First-principles data

Calculations on CaCuIn3 (space group Pmma) with r2SCAN+rVV10 yield a bulk modulus of 60 GPa. With r2SCAN, we obtain for Mo3NbSc17O36 (space group P1, #1) a volume of 11.3 Å³ per atom. With RPA, on RPBE's structures, we obtain for the vanadium monoxide (010) surface (space group Pmmn, #59) (sites: 1) an adsorption energy of CO in the RPA of -1.20 eV, an adsorption energy of H2O in the RPA of -0.79 eV and an adsorption energy of CO less that of H2O in the RPA of -0.41 eV. With r2SCAN, we obtain for Sc3MgPt2 (space group Fd-3m) a shear modulus of 36 GPa and a Young's modulus of 97 GPa.